Simulation summary

Formula	System	Functional	Remark	Removal energy (at the easiest site found, with any ligands taken from the surface) [eV]
Ge(100)-(2×1), with one H on each dimer atom, after replacing 1.6 H per nm² by Br	removal of one surface atom as GeBr2(g), 1.28 nm² cell	HSE06//r²SCAN+rVV10	not checked against measurements; an upper bound	4.40